{"formula": "CdCaBaPAs", "sg": "Cmc2₁, no. 36", "xc": "HSE", "computed band gap [eV]": 1.53}
{"formula": "SiTe₂", "sg": "C2/c, no. 15", "case": "substitutional In impurity at the Si site, 1 in 12", "xc": "BEEF-vdW", "remark": "doubtful: it includes the strain energy of another functional's geometry", "substitution energy [eV]": 0.05}